CaLa3AlSi5 (space group Amm2)
functional: r2SCAN
signed distance to the hull of all other phases (positive above): 16 meV atom⁻¹
E$_{coh}$ per atom: 4.79 eV atom⁻¹

Li$_6$CaB$_8$O$_{16}$ (space group P2)
functional: r2SCAN
signed distance to the hull of all other phases (positive above): 52 meV atom⁻¹

TlBiO$_2$ (space group P2/c)
functional: r2SCAN+rVV10
signed distance to the hull of all other phases (positive above): 25 meV atom⁻¹

Ni$_4$Sb (space group C2/m)
functional: r2SCAN
signed distance to the hull of all other phases (positive above): 48 meV atom⁻¹
density of states at the Fermi level: 0.83 per eV per atom

Hg$_2$Zr$_5$N$_4$ (space group R$\bar{3}$m)
functional: r2SCAN
signed distance to the hull of all other phases (positive above): 21 meV atom⁻¹
density of states at the Fermi level: 0.42 per eV per atom

TmRhSi3 (space group Cmmm)
functional: r2SCAN
signed distance to the hull of all other phases (positive above): 43 meV atom⁻¹
density of states at the Fermi level: 0.36 per eV per atom

BeNiF6 (space group P-1)
functional: r2SCAN+rVV10
signed distance to the hull of all other phases (positive above): 21 meV atom⁻¹

Ra$_2$LaTaO$_6$ (space group I4/m)
functional: r2SCAN
signed distance to the hull of all other phases (positive above): -46 meV atom⁻¹

KAlPH (space group P3m1)
functional: r2SCAN+rVV10
signed distance to the hull of all other phases (positive above): 7 meV atom⁻¹

lithium tellurate (space group P2/c)
functional: r2SCAN
signed distance to the hull of all other phases (positive above): 6 meV atom⁻¹

CaYSi$_4$N$_7$ (space group P6$_3$)
functional: r2SCAN
signed distance to the hull of all other phases (positive above): 41 meV atom⁻¹

PbSnF$_8$ (space group Cmmm)
functional: r2SCAN+rVV10
signed distance to the hull of all other phases (positive above): 14 meV atom⁻¹

CaAl$_2$ThO$_6$ (space group Pmc2$_1$)
functional: r2SCAN
signed distance to the hull of all other phases (positive above): 34 meV atom⁻¹

La$_2$PO$_2$ (space group P$\bar{1}$)
functional: r2SCAN
signed distance to the hull of all other phases (positive above): 35 meV atom⁻¹

Ni2RuZnGa2 (space group Cmmm)
functional: r2SCAN
signed distance to the hull of all other phases (positive above): 31 meV atom⁻¹

BiMgAsTe$_4$ (space group C2/m)
functional: r2SCAN+rVV10
signed distance to the hull of all other phases (positive above): 43 meV atom⁻¹

GaTi$_4$VO$_{12}$ (space group P1)
functional: r2SCAN+rVV10
signed distance to the hull of all other phases (positive above): 27 meV atom⁻¹

SrCu$_5$ (space group Cmcm)
functional: r2SCAN
signed distance to the hull of all other phases (positive above): 40 meV atom⁻¹
density of states at the Fermi level: 0.33 per eV per atom